Calculated properties

Q: What does HSE06 give for a pair made of substitutional Mg on the Si site and substitutional B on the Si site (Mg_Si–B_Si) in α-quartz SiO2 (charge 0, spin 1/2, about C1 symmetry, nucleus: Si with 4 O at 1.60 to 1.61 Å, 3.59 Å from the atom with the most spin) (remark: the isotropic part lacks core polarization)?
A: The principal ²⁹Si hyperfine value (smallest in size) is -0.31 MHz, the principal ²⁹Si hyperfine value (middle in size) is 0.54 MHz and the principal ²⁹Si hyperfine value (largest in size) is 0.62 MHz.

Task: estimate the HSE06 result for an O vacancy defect (Vac_O) in zircon-type HfSiO4 (charge +1, spin 1/2, about Cs symmetry, nucleus: Si with 3 O at 1.61 Å, with the most spin) (remark: this charge is never the stable one; the isotropic part lacks core polarization).
Answer: principal ²⁹Si hyperfine value (smallest in size) -475 MHz, principal ²⁹Si hyperfine value (middle in size) -476 MHz and principal ²⁹Si hyperfine value (largest in size) -601 MHz

Q: What does HSE06 give for a pair made of C in an interstitial position and a substitutional S atom (C_i–S_Si) in Si (charge +1, spin 1/2, about Cs symmetry, nucleus: Si with 4 Si at 2.35 to 2.36 Å, 3.37 Å from the atom with the most spin, mean of 2 alike) (remark: the isotropic part lacks core polarization)?
A: The principal ²⁹Si hyperfine value (smallest in size) is -18.3 MHz, the principal ²⁹Si hyperfine value (middle in size) is -18.6 MHz and the principal ²⁹Si hyperfine value (largest in size) is -33.6 MHz.

Task: estimate the HSE06 result for a vacancy of C next to interstitial H in 4H-SiC (space group P63mc) (4H polytype, charge 0, spin 1/2, on the quasi-cubic site of C, about Cs symmetry, nucleus: Si with 4 C at 1.87 to 1.90 Å, 3.02 Å from the atom with the most spin, mean of 2 alike) (remark: the isotropic part lacks core polarization).
Answer: principal ²⁹Si hyperfine value (smallest in size) -13.9 MHz, principal ²⁹Si hyperfine value (middle in size) -14.2 MHz and principal ²⁹Si hyperfine value (largest in size) -18.9 MHz

Task: estimate the HSE06 result for a pair made of H in an interstitial position and substitutional B on the Si site (H_i–B_Si) in beta-Si3N4 (charge -1, spin 1/2, about C1 symmetry, nucleus: Si with 4 N at 1.73 to 1.74 Å, 2.79 Å from the atom with the most spin) (remark: this charge is never the stable one; the isotropic part lacks core polarization).
Answer: principal ²⁹Si hyperfine value (smallest in size) -1.46 MHz, principal ²⁹Si hyperfine value (middle in size) -1.59 MHz and principal ²⁹Si hyperfine value (largest in size) -2.98 MHz

Task: estimate the HSE06 result for Fe in an interstitial position (Fe_i) in zinc-blende SiGe (an ordered alloy, charge 0, spin 1, about Td symmetry, nucleus: Si with 4 Ge at 2.40 Å, 6.05 Å from the atom with the most spin, mean of 12 alike) (remark: the isotropic part lacks core polarization).
Answer: principal ²⁹Si hyperfine value (smallest in size) 0.94 MHz, principal ²⁹Si hyperfine value (middle in size) 0.97 MHz and principal ²⁹Si hyperfine value (largest in size) 1.00 MHz

Task: estimate the HSE06 result for a Si vacancy defect (Vac_Si) in sinoite (Si2N2O) (charge -1, spin 1/2, about C1 symmetry, nucleus: Si with 1 O at 1.63 Å and 3 N at 1.71 to 1.74 Å, 1.71 Å from the atom with the most spin, the lower in isotropic coupling's size of 2 such) (remark: this charge is never the stable one; the isotropic part lacks core polarization).
Answer: principal ²⁹Si hyperfine value (smallest in size) 28.6 MHz, principal ²⁹Si hyperfine value (middle in size) 31.8 MHz and principal ²⁹Si hyperfine value (largest in size) 32.3 MHz